Calculated properties

We ran DFT (PBEsol) on Co2AlGe2 (cobalt aluminum germanide) (P-3m1) (+2% biaxial strain in the (0001) plane) and found that its lowest q = 0 optical phonon frequency ν_opt (minus sign if imaginary) is 131.9 cm-1.